{"formula": "HCO on O-precovered Ru(0001) (5.9 O/nm²)", "case": "1.02 nm² cell", "xc": "optB88-vdW//rev-vdW-DF2", "remark": "the same calculation in rev-vdW-DF2 missed its lab check on clean surfaces; an adsorbed state may be short-lived", "ΔE_ads relative to the clean surface (positive = weaker adsorption) [eV]": 0.03}
{"formula": "SiH(CH3)3* on Ir(111) at an acac precoverage of 3.1 nm⁻²", "case": "1.61 nm² cell, acac: acetylacetonate", "xc": "rev-vdW-DF2", "remark": "this method missed its lab check on clean surfaces; it may split as it lands; the layer has a lower arrangement that the search missed; the search may have missed a lower arrangement of the layer; the clean surface's cell may differ in width", "ΔE_ads relative to the clean surface (positive = weaker adsorption) [eV]": 0.10}
{"formula": "Si2H6* on Mo3Si(110) (Si-terminated) with 17.7 F per nm² pre-adsorbed", "case": "1.35 nm² cell", "xc": "rev-vdW-DF2", "remark": "this method missed its lab check on clean surfaces; the surface itself rearranges; it may split as it lands; an adsorbate has partly split; it binds differently on the clean surface", "ΔE_ads relative to the clean surface (positive = weaker adsorption) [eV]": 1.44}
{"formula": "NH3 coadsorbed with EtCp on Rh(211) (EtCp preadsorbed at 1.7 nm⁻²)", "case": "1.78 nm² cell", "xc": "optB88-vdW//rev-vdW-DF2", "remark": "the same calculation in rev-vdW-DF2 missed its lab check on clean surfaces; the clean surface's cell may differ in width", "ΔE_ads relative to the clean surface (positive = weaker adsorption) [eV]": 0.22}
{"formula": "Cu(dmap)2 adsorbed on Al-terminated θ-CuAl2(001) precovered with 10.9 O per nm²", "case": "1.83 nm² cell, dmap: 1-dimethylamino-2-propoxide", "xc": "rev-vdW-DF2", "remark": "this method missed its lab check on clean surfaces; the surface itself rearranges; the layer rearranges into a higher form than its reference, and a lower one may exist; an adsorbed state may be short-lived; it may split as it lands; a bond is so stretched that an adsorbate may be little more than its pieces; the layer has a lower arrangement that the search missed; the clean surface was searched harder than the layer; it binds differently on the clean surface", "ΔE_ads relative to the clean surface (positive = weaker adsorption) [eV]": 1.08}
{"formula": "adsorbed CH3CH2OH on Mo(110) with preadsorbed (CH3)3CN at 2.9 per nm²", "case": "1.75 nm² cell", "xc": "optB88-vdW//rev-vdW-DF2", "remark": "the same calculation in rev-vdW-DF2 missed its lab check on clean surfaces; the clean surface's cell may differ in width", "ΔE_ads relative to the clean surface (positive = weaker adsorption) [eV]": 0.24}
{"formula": "SiH4 adsorbed on Co/Si-terminated CoSi(100) precovered with 13.7 Si per nm²", "case": "1.17 nm² cell", "xc": "r²SCAN+rVV10//rev-vdW-DF2", "remark": "the same calculation in rev-vdW-DF2 missed its lab check on clean surfaces; it may split as it lands; the slab's lower magnetic state isn't used; it binds differently on the clean surface", "ΔE_ads relative to the clean surface (positive = weaker adsorption) [eV]": 1.06}
{"formula": "SiCl4 adsorbed on a NiSi(111) surface terminated by nickel and silicon and already carrying 1.9 cyclopentadienyl ligands per square nanometer", "case": "1.54 nm² cell", "xc": "RPBE//rev-vdW-DF2", "remark": "the same calculation in rev-vdW-DF2 missed its lab check on clean surfaces; the clean surface's cell may differ in width", "ΔE_ads relative to the clean surface (positive = weaker adsorption) [eV]": -0.02}
{"formula": "SiH3SiHSiH3 on Si-precovered (11.8 nm⁻²), Si-terminated TaSi2(10-12)", "case": "1.53 nm² cell", "xc": "rev-vdW-DF2", "remark": "this method missed its lab check on clean surfaces; an adsorbate has partly split; an adsorbed state may be short-lived", "ΔE_ads relative to the clean surface (positive = weaker adsorption) [eV]": 0.33}
{"formula": "SiH2Cl adsorbed on (112)-oriented, Si-terminated tetragonal MoSi2 after prior adsorption of 8.1 Cl atoms/nm²", "case": "1.24 nm² cell", "xc": "rev-vdW-DF2", "remark": "this method missed its lab check on clean surfaces; the surface itself rearranges; the layer rearranges into a higher form than its reference, and a lower one may exist; an adsorbed state may be short-lived; the layer has a lower arrangement that the search missed; may include a further rebuilding of the surface", "ΔE_ads relative to the clean surface (positive = weaker adsorption) [eV]": 1.20}
{"formula": "TiF4 adsorbed on Al-terminated γ-TiAl(110) precovered with 17.5 F per nm²", "case": "1.37 nm² cell", "xc": "optB88-vdW//rev-vdW-DF2", "remark": "the same calculation in rev-vdW-DF2 missed its lab check on clean surfaces; the surface itself rearranges; the layer rearranges into a lower form than its reference; an adsorbed state may be short-lived; the layer has a lower arrangement that the search missed; the search may have missed a lower arrangement of the layer; may include a further rebuilding of the surface; it binds differently on the clean surface", "ΔE_ads relative to the clean surface (positive = weaker adsorption) [eV]": 2.20}
{"formula": "SiH3N(CH3)2 on Si-precovered (13.7 nm⁻²), Si-terminated NbSi2(10-12)", "case": "1.53 nm² cell", "xc": "RPBE//rev-vdW-DF2", "remark": "the same calculation in rev-vdW-DF2 missed its lab check on clean surfaces; the surface itself rearranges; an adsorbed state may be short-lived; it may split as it lands; the layer has a lower arrangement that the search missed; it binds differently on the clean surface", "ΔE_ads relative to the clean surface (positive = weaker adsorption) [eV]": 0.59}
{"formula": "TaCl5* on Al3Ta(110) (Al-terminated) with 4.3 I per nm² pre-adsorbed", "case": "1.4 nm² cell", "xc": "rev-vdW-DF2", "remark": "this method missed its lab check on clean surfaces; it binds differently on the clean surface", "ΔE_ads relative to the clean surface (positive = weaker adsorption) [eV]": 1.55}
{"formula": "IrF6 adsorbed on an IrSi(011) slab (axes b < a < c), Si-terminated and precovered with 10.2 H per nm²", "case": "1.57 nm² cell", "xc": "r²SCAN+rVV10//rev-vdW-DF2", "remark": "the same calculation in rev-vdW-DF2 missed its lab check on clean surfaces; it may split as it lands", "ΔE_ads relative to the clean surface (positive = weaker adsorption) [eV]": 0.30}
{"formula": "Al(CH3)2 adsorbed at 2.5 acac nm⁻² precoverage on the Al-terminated RuAl(100) surface", "case": "1.61 nm² cell, acac: acetylacetonate", "xc": "rev-vdW-DF2", "remark": "this method missed its lab check on clean surfaces; the clean surface's cell may differ in width", "ΔE_ads relative to the clean surface (positive = weaker adsorption) [eV]": -0.28}
{"formula": "CoCp(CO)2 adsorbed on Si-terminated CoSi2(111) precovered with 6.1 I per nm²", "case": "1.49 nm² cell", "xc": "optB88-vdW//rev-vdW-DF2", "remark": "the same calculation in rev-vdW-DF2 missed its lab check on clean surfaces; the search may have missed a lower arrangement of the layer; it binds differently on the clean surface", "ΔE_ads relative to the clean surface (positive = weaker adsorption) [eV]": 0.65}